Simulation summary

formula, space group, case, theory, longest Nd–neighbour distance in the first coordination sphere [Å], (001) out-of-plane strain [%]
NdGaO3 (neodymium gallate), "Pnma, #62", +3% biaxial strain parallel to (001), DFT-PBEsol, 2.720, -2.797